Within DFT-r2SCAN, Tl2BI6 [No. 121] is found to have a total magnetic moment per atom of 0.00 Bohr magnetons per atom.

Within r²SCAN+rVV10, Bi2ScGaO6 [No. 146] is found to have a total magnetic moment per atom of 0.00 Bohr magnetons per atom.